Simulation summary

SiH2I2 on the bare (010) surface of orthorhombic NiSi (Pnma, b the shortest lattice parameter), coverage 0.89 per nm², reacted: split into SiH2 (on Ni and Si), I (on Ni) and I (on Si), 2 I-Si bonds opened by rev-vdW-DF2 (remark: not checked against measurements; the thin slab distorts; the surface is metastable, as it has a lower form; other products may be lower) -> reactive adsorption energy from the gas (negative if exothermic) -2.92 eV
bare Pt(111), one impact of a neutral 6.8 eV Xe atom, incident at 45° from the normal, on a line that passes 1.69 Å from Pt at the top and 0.41 Å from Pt at the top, slab at 0 K, depths below the host's highest atom, negative above it by r²SCAN molecular dynamics (remark: one trajectory, not a mean) -> gain in potential energy (at 1.3 fs) -0.07 eV, gain in potential energy (at 24 fs) -0.10 eV, gain in potential energy (at 44.4 fs) -0.11 eV, gain in potential energy (at 64.8 fs) -0.01 eV, gain in potential energy (at 85.6 fs) 0.66 eV, gain in potential energy (at 104 fs) 2.12 eV